DFT results

Rh(CO)(acac) adsorbed on the (100) facet of Rh, acac: acetylacetonate by RPBE//rev-vdW-DF2 (remark: the same calculation in rev-vdW-DF2 missed its lab check) => E_f (vs. Rh(s), CH4(g), H2O(g), H2(g)) 7.82 eV